8-formula-unit anatase TiO2 cell containing 1 Ca_Ti and 2 F_O, lowest-energy arrangement identified, zero stress, space group P-42m, ideal anatase cell setting with a ≤ b by LDA (remark: the same calculation in PBEsol on the r2SCAN+rVV10 structure missed its lab check) -> ε∞,aa 5.62, high-frequency dielectric constant along b 5.62, high-frequency relative permittivity parallel to the c axis 5.28
Ca-alloyed BaTiO3 perovskite with 6 Ca on the Ba sublattice per 8 formula units, one stress-free SQS supercell, P42mc symmetry, apc ≤ bpc ≤ cpc by PBEsol on r2SCAN+rVV10 geometries (remark: this method missed its lab check) -> ε∞,aa 6.13, high-frequency dielectric constant along b 6.13, high-frequency relative permittivity parallel to the c axis 5.62
oxygen-deficient Al-doped rutile TiO2 (2 Ti-site Al and 1 O vacancy in 16 f.u.), lowest arrangement found, (110) film at -1% biaxial strain, space group Fmm2, the ideal rutile cell's axes a ≤ b by PBEsol (remark: the same calculation in PBEsol on the r2SCAN+rVV10 structure missed its lab check; the rutile cell can't hold a distortion that may lower it; for one orientation of the dopants) -> ε∞,aa 6.08, high-frequency dielectric constant along b 6.08, high-frequency relative permittivity parallel to the c axis 7.53
rock-salt MgO with 4 Be for Mg in 16 formula units, one quasi-random cell, (001) film clamped to the lattice of VN, space group P1, pseudocubic axes a ≤ b by LDA (remark: the same calculation in PBEsol on the r2SCAN+rVV10 structure missed its lab check) -> ε∞,aa 3.13, high-frequency dielectric constant along b 3.14, high-frequency relative permittivity parallel to the c axis 3.15
Ba-alloyed SrZrO3 perovskite with 2 Ba on the Sr sublattice per 8 formula units, one stress-free SQS supercell, P21/m symmetry, apc ≤ bpc ≤ cpc by PBEsol on r2SCAN+rVV10 geometries (remark: this method missed its lab check) -> ε∞,aa 4.72, high-frequency dielectric constant along b 4.73, high-frequency relative permittivity parallel to the c axis 4.77
(111)-oriented rock-salt MgO/BeO superlattice, 1 and 1 cation planes in turn, stress-free, space group R32, pseudocubic axes a ≤ b ≤ c by PBEsol (remark: the same calculation in PBEsol on the r2SCAN+rVV10 structure missed its lab check; the rock-salt cell is probably only metastable; the structure is a saddle, not a minimum) -> ε∞,aa 3.42, high-frequency dielectric constant along b 3.42, high-frequency relative permittivity parallel to the c axis 3.42
rutile cell of 8 TiO2 formula units in which tin replaces 1 of the titanium atoms, (001) epi film, biaxial strain 0%, SG C2/m, ideal rutile axes a ≤ b by r2SCAN+rVV10 (remark: not checked against measurements; from finite fields, so perhaps 2-3% low) -> ε∞,aa 5.88, high-frequency dielectric constant along b 5.88, high-frequency relative permittivity parallel to the c axis 6.91
oxygen-deficient Al-doped rutile TiO2 (2 Ti-site Al and 1 O vacancy in 24 f.u.), lowest arrangement found, stress-free, space group Amm2, the ideal rutile cell's axes a ≤ b by PBEsol on r2SCAN+rVV10 geometries (remark: this method missed its lab check) -> ε∞,aa 6.56, high-frequency dielectric constant along b 6.56, high-frequency relative permittivity parallel to the c axis 7.99